Calculated properties

Formula & Case & Method & Remark & Result \\
\hline
amorphous SiO$_{2}$ with a methylated surface, used as a model of SiOCH, having 2.8 Si-CH$_{3}$ and 1.4 OH per square nanometer & (1,3-cyclohexadiene)(methylcyclopentadienyl)iridium adsorbed, cell footprint 1.45 nm² & transition-state theory on r²SCAN+rVV10 & not checked against measurements; one patch of a glass that a learned potential made; the slab may have a lower form & Arrhenius activation energy of molecular desorption (250 °C) 0.69 eV; log10 of the prefactor of molecular desorption in s⁻¹ (250 °C) 17.8; log10 of the rate constant of molecular desorption in s⁻¹ (150 °C) 9.6; log10 of the rate constant of molecular desorption in s⁻¹ (250 °C) 11.1; log10 of the rate constant of molecular desorption in s⁻¹ (350 °C) 12.2; log10 of the rate constant of molecular desorption in s⁻¹ (450 °C) 12.9 \\
bare W(110) & tetrakis(dimethylamido)zirconium adsorbed on a full inhibitor layer of aniline (bound by aniline → C6H6N* + ½ H2; 2.7 per nm²), less one molecule per cell,, 1.48 nm² cell & transition-state theory on optB88-vdW//r²SCAN+rVV10 & not checked against measurements; its electronic state is in doubt; with estimated vibrations & Arrhenius activation energy of molecular desorption (250 °C) 1.02 eV; log10 of the rate constant of molecular desorption in s⁻¹ (150 °C) 6.8; log10 of the rate constant of molecular desorption in s⁻¹ (250 °C) 9.2; log10 of the rate constant of molecular desorption in s⁻¹ (350 °C) 10.7 \\
amorphous HfO$_{2}$ with 6.7 OH/nm² & (cyclopentadienyl)indium adsorbed, cell footprint 1.19 nm² & transition-state theory on HSE06-D3(BJ)//r²SCAN+rVV10 & not checked against measurements; one patch of a glass that a learned potential made & Arrhenius activation energy of molecular desorption (250 °C) 0.92 eV; log10 of the rate constant of molecular desorption in s⁻¹ (150 °C) 4.9; log10 of the rate constant of molecular desorption in s⁻¹ (250 °C) 7.0; log10 of the rate constant of molecular desorption in s⁻¹ (350 °C) 8.5; log10 of the rate constant of molecular desorption in s⁻¹ (450 °C) 9.4 \\
bare TiN(100) & Co(CO)3(NO) adsorbed, 1.16 nm² cell & transition-state theory on rev-vdW-DF2//r²SCAN+rVV10 & not checked against measurements; its electronic state is in doubt; the adsorbed molecule has a nearly broken bond & Arrhenius activation energy of molecular desorption (250 °C) 1.89 eV; log10 of the rate constant of molecular desorption in s⁻¹ (150 °C) -2.4; log10 of the rate constant of molecular desorption in s⁻¹ (250 °C) 1.9; log10 of the rate constant of molecular desorption in s⁻¹ (350 °C) 4.8; log10 of the rate constant of molecular desorption in s⁻¹ (450 °C) 6.9 \\
pristine Ru(0001) & bis(ethylcyclopentadienyl)ruthenium adsorbed on a full inhibitor layer of phenylphosphonic acid (bound by PhPO3H2 → PC6H6O3* + ½ H2; 1.9 per nm²), cell footprint 1.57 nm² & transition-state theory on rev-vdW-DF2//r²SCAN+rVV10 & not checked against measurements; with estimated vibrations & Arrhenius activation energy of molecular desorption (250 °C) 0.92 eV; log10 of the rate constant of molecular desorption in s⁻¹ (150 °C) 7.2; log10 of the rate constant of molecular desorption in s⁻¹ (250 °C) 9.4; log10 of the rate constant of molecular desorption in s⁻¹ (350 °C) 10.8 \\